First-principles data

Calculations on KRbBr2F2 in No. 65 (1:1 superlattice) with HSE06 yield a mean distance from K to its 5 nearest neighbours of 2.786 Å.